Computed values

rev-vdW-DF2//r2SCAN+rVV10 predicts that the etch step Br2(g) → Br (on 1 Mg) + Br (on 1 O) (Br2 breaking its Br-Br bond) on bare MgO(100) slab (cell area 1.41 nm²) (remark: not checked against measurements; the product is barely a minimum) has an E<sub>rxn</sub> (product minus isolated reactants) of 0.33 eV.
HSE06 predicts that a Te<sub>Si</sub> center in c-Si (ground-state structure at each charge state q) (remark: a charge isn't stable at this strain) has a strain-induced shift in formation energy under +2% in-plane biaxial strain on (001), charge state q = 0 of -243 meV.
rev-vdW-DF2 gives the conversion of surface-bound MoF<sub>6</sub> and AlH<sub>2</sub> into surface-bound MoF<sub>5</sub> and AlH<sub>2</sub>F on Mo(110) (remark: this method missed its lab check; an adsorbed state has a lower form, perhaps behind a barrier; a lower path, on which other bonds change too, may exist; only an estimate, as no saddle converged) an activation energy relative to the separately adsorbed reactants of 0.23 eV.
optB88-vdW//r2SCAN+rVV10 predicts that the reaction [C3H4F3S]* + MoO2Cl2 → Cl* + [C3H4F3S]MoO2Cl at a full inhibitor layer of CF3C2H4SH (bound by CF3C2H4SH + OH* → C3H4SF3* + H2O; 2.7 per nm²), less one molecule per cell, on amorphous Al2O3 with 7.2 OH per nm² (1.11 nm² cell) (remark: not checked against measurements; an unconfirmed saddle; one patch of a glass that a learned potential made; other bonds change too; the slab has a lower form) has an apparent barrier (transition state vs. separated reactants) of -1.12 eV and an energy barrier with respect to the adsorbed state of 0.28 eV.
PBEsol ΔSCF on r2SCAN+rVV10 geometries gives an F atom (bonded to C; F-C 1.34 Å; one of 3 alike) of intact adsorbed hexafluoroacetylacetone (enol) on bare Ru(0001) slab (coverage 0.99 × 10¹⁴ cm⁻²) (remark: its lab check passed, but had no case like this) an E<sub>B</sub>(F 1s) (E<sub>F</sub> = 0, calibrated to one experimental line) of 687.50 eV.
transition-state theory on r2SCAN+rVV10 predicts that the reaction Si-O + NH3 → Si-NH2 + H-O of one molecule with one Si-O bond in amorphous-phase MgSiO<sub>3</sub> (at one 1.56 Å bond picked for a low transition state and for a low product, with the attacked Si bonded to 4 O, and the leaving O to 1 Si and 1 Mg at an angle of 135° to the bond) (remark: not checked against measurements; a learned potential made the glass; other bonds change too; the search is unsure in glasses with a metal; the attacked bond doesn't fully break; a higher saddle may lie on the way; no tunnelling or back reaction) has a log10 per-bond rate (s⁻¹, equilibrated with 1 bar of gas, 400 °C) of 1.7 and a log10 per-bond rate (s⁻¹, equilibrated with 1 bar of gas, 900 °C) of 3.4.
scalar-relativistic r2SCAN predicts that a two-atom system of uncharged Ni and Sr in free space (lowest state found, E(AB) − E(A) − E(B)) (remark: not checked against measurements) has a pair interaction energy at an interatomic distance of 1.2 Å of 38.36 eV, a pair interaction energy at an interatomic distance of 1.3 Å of 22.81 eV, a pair interaction energy at an interatomic distance of 1.4 Å of 13.08 eV, a pair interaction energy at an interatomic distance of 1.5 Å of 7.063 eV, a pair interaction energy at an interatomic distance of 1.6 Å of 3.398 eV and a pair interaction energy at an interatomic distance of 1.8 Å of -0.092 eV.
LAK on r2SCAN geometries gives an O atom (bonded to 1 Ga and 3 Zn; 3.64 Å from the defect) at an O vacancy (charge +2; the missing O was bonded to 1 Ga and 3 Zn; nearest metals Zn at 2.2 Å, Zn at 2.4 Å, Ga at 2.4 Å, Zn at 2.6 Å and Ga at 3.1 Å) in In-Ga-Zn oxide (amorphous, 1:1:4 metal atomic ratio) (remark: such values missed their lab check; a learned potential made the glass) an oxygen-17 quadrupolar coupling C_Q of 1.54 MHz.
HSE06-D3(BJ)//r2SCAN+rVV10 with a CCSD(T) cluster correction gives the etch step (*O)Si(OH)3 + H2O(g) → *OH + Si(OH)4(g) (H2O breaking the last Si-O back bond; once the site has reacted with 2 H2O) on amorphous SiO<sub>2</sub> surface bearing 4.1 OH per square nanometer (surface Si with pre-reaction bonds to O of 1.61, 1.61, 1.63 and 1.65 Å, of which the 1.63 Å one breaks, lateral cell area 1.45 nm²) (remark: r2SCAN+rVV10 missed its lab check on barriers; one patch of a glass that a learned potential made; one site of one small amorphous model; the surface is metastable, as it has a lower form) a reaction barrier measured from the adsorbed initial state of 1.78 eV, an E(TS) − E(separated reactants) of 1.13 eV and a reverse barrier height measured from the adsorbed product state of 1.51 eV.
LDA gives centrosymmetric orthorhombic HfO<sub>2</sub> (Pbcn) (ε<sub>xx</sub> = ε<sub>yy</sub> = -3% referred to the polar phase's (001) plane, this phase's own lowest-energy orientation) (remark: not checked against measurements) a pseudocubic short-axis length of 4.828 angstrom, a length of the middle pseudocubic axis of 5.027 angstrom and a pseudocubic long-axis length of 5.743 angstrom.
r2SCAN+rVV10 gives ZrO<sub>2</sub> with the monoclinic P21/c structure and 6.25% cationic substitution by Si (epitaxial constraint: polar phase (111), biaxial strain -2%, orientation of lowest energy for this phase, 1 SQS, Zr<sub>30</sub>Si<sub>2</sub>O<sub>64</sub>) (remark: the monoclinic phase is strongly distorted) an average Bader charge per Si atom of 3.29 e, an average Bader charge per Zr atom of 2.69 e and an average Bader charge per O atom of -1.36 e.
HSE06 + Boltzmann transport with a constant relaxation time predicts that Cs<sub>3</sub>Cu<sub>8</sub>Se<sub>6</sub> (C2/m) (structure optimized with r2SCAN, axes chosen so that a > c > b) (remark: the same calculation in r2SCAN missed its lab check on Hall coefficients for a constant mean free path; the mean Hall coefficient's sign depends on the scattering that is assumed; so anisotropic that a polycrystal's value can lie far from the mean) has a direction-averaged ordinary low-field Hall coefficient R<sub>H</sub> at 295 K (negative for electrons) of -3.58 ×10⁻¹⁰ m³/C.
TASK on r2SCAN geometries predicts that SnO2 (P42/mnm) with Cl on 1.56% of the O sites (8.6×10²⁰ cm⁻³) (periodic array of neutral dopants, at the undoped r2SCAN lattice, site symmetry mm2, no spin-orbit coupling) (remark: not checked against measurements; another form is close in energy, and other methods may prefer it) has a no. of mobile electrons per dopant atom of 1.
LAK on r2SCAN geometries gives an O atom (bonded to 4 In; 2.54 Å from the defect) at an O vacancy holding two H (charge 0; as two H on metals; the missing O was bonded to 3 In; nearest metals In at 1.9 Å, In at 2.1 Å, In at 2.1 Å, In at 3.7 Å and In at 3.7 Å) in amorphous indium gallium oxide with an atomic In:Ga ratio of 3:1 (remark: such values missed their lab check; a learned potential made the glass) an oxygen-17 quadrupolar coupling C_Q of 2.73 MHz.
PBEsol predicts that Mg and Ti co-doped wurtzite AlN (8.33% and 8.33% of cation sites, respectively) ((0001) layer biaxially strained by 0%, one quasi-random Al<sub>40</sub>Mg<sub>4</sub>Ti<sub>4</sub>N<sub>48</sub> structure, one polar domain) (remark: not checked against measurements) has a piezoelectric coefficient e<sub>33</sub> of 1.93 C/m², a piezoelectric coefficient e<sub>31</sub> of -0.64 C/m², a piezoelectric coefficient e<sub>15</sub> of -0.29 C/m² and an e<sub>31</sub>,eff of a substrate-clamped thin film of -1.42 C/m².
r2SCAN-D4//PBE0-D3(BJ) predicts that the gas-phase reaction BiCl2 → BiCl + Cl (remark: not checked against measurements; spin-orbit coupling is treated only roughly) has a bond dissociation enthalpy at 298 K of 265.6 kJ mol⁻¹.
rev-vdW-DF2//r2SCAN+rVV10 predicts that MoCl5 adsorbed on a full inhibitor layer of 3-hexyne (bound by hexyne → C6H9* + ½ H2; 3.4 per nm²), less one molecule per cell, on bare W(110) (1.48 nm² cell) (remark: not checked against measurements) has an E<sub>ads</sub> of the molecule (negative = bound) of -4.35 eV.
ωB97M-V//ωB97X-D3(BJ) predicts that formation of CHClBr⁻ and F from the weakly bound fragment complex CHFClBr⁻ in the gas phase (remark: not checked against measurements) has a dissociation energy (T = 0 K) of 4.13 eV.
r2SCAN ΔSCF on r2SCAN+rVV10 geometries gives a C atom (bonded to 3 H and Si; one of 2 alike) of intact adsorbed SiMe2(NMe2)2 on clean (110) surface of RuAl (coverage 1.00 × 10¹⁴ cm⁻²) (remark: its lab check passed, but had no case like this; the hole is probably overscreened in this small cell) an E<sub>B</sub>(C 1s) (E<sub>F</sub> = 0, calibrated to one experimental line) of 284.54 eV.
ωB97M-V//ωB97X-D3(BJ) gives removal of one neutral chlorine atom from gaseous RuCl(CO)<sub>4</sub>⁻ to leave Ru(CO)<sub>4</sub>⁻ (remark: not checked against measurements; far from the other functionals) a dissociation energy (T = 0 K) of 3.88 eV.
optB88-vdW on rev-vdW-DF2 geometries gives an ordered monolayer of the thiol C12H26S (R-SH → RS* + H*, R = dodecyl, H* on a surface anion) on bare anatase TiO2(101) (remark: not checked against measurements; a small difference, which magnifies errors; at one density or more, protons moved, so the layer isn't quite the equation's product) a reaction energy ΔE<sub>r</sub> per molecule inserted into the monolayer (from 2.58 to 3.45 molecules/nm², negative if downhill) of -2.0 eV and a reaction energy ΔE<sub>r</sub> per molecule inserted into the monolayer (from 3.45 to 5.17 molecules/nm², negative if downhill) of -2.1 eV.
PBEsol predicts that perovskite CaTiO<sub>3</sub> with 2 N substituting for O and 1 O vacancy per 8 formula units (relaxed to zero stress, lowest-energy configuration sampled, SG P1) (remark: not checked against measurements) has a lowest Γ-point optical phonon frequency (39-atom cell, no LO-TO splitting) of 68 cm-1 and a highest zone-centre optical phonon frequency in the 39-atom cell without LO-TO splitting of 988 cm-1.
optB88-vdW//rev-vdW-DF2 gives WCl<sub>2</sub> (Cmce) (remark: not checked against measurements) a ΔE<sub>f</sub> of -0.9 eV atom⁻¹. Experimentally, it has a formation enthalpy of -257.3 kJ/mol (298 K).
RPBE on r2SCAN geometries gives Cu diffusion via vacancies in Ta<sub>4</sub>N<sub>3</sub> (I4/mmm) (ordered alloy, substitutional on Ta sites and paired with V_Ta, chemical-potential limits at the pure elements or where vacancies form spontaneously, no competing phases considered) (remark: the same calculation in r2SCAN missed its lab check; diffusion in real samples may be far faster) an activation energy of diffusion with equilibrium vacancies, Ta-rich of 3.85 eV and an activation energy of diffusion with equilibrium vacancies, N-rich of 3.76 eV.